GGA-PBEsol predicts that orthorhombic ordered Sn<sub>0.25</sub>Ge<sub>0.25</sub>Si<sub>0.5</sub>O<sub>2</sub> [Cmmm] (under an applied pressure of 10 GPa) has a longest O–neighbour distance in the first coordination sphere of 2.182 Å and a relative volume variation of -3.637 %.
GGA-PBE predicts that cubic ordered Si<sub>0.5</sub>Sn<sub>0.5</sub> [Fm-3m] has a volume per atom of 22.6 Å3/atom.
LDA predicts that tetragonal ordered Ba<sub>0.5</sub>Ca<sub>0.5</sub>F<sub>2</sub> [P4/mmm] (biaxially strained by +3% in the (001) plane) has an electron effective mass m* of 0.58 mₑ.
GGA-PBE gives hexagonal ordered PtSb<sub>0.5</sub>As<sub>0.5</sub> [P-6m2] (remark: doubtful: the average over energy may be far from the value at the Fermi level itself, and can even change the other way) a D(E) averaged from about 0.2 eV below to about 0.2 eV above E<sub>F</sub> of 0.480 states/eV per atom.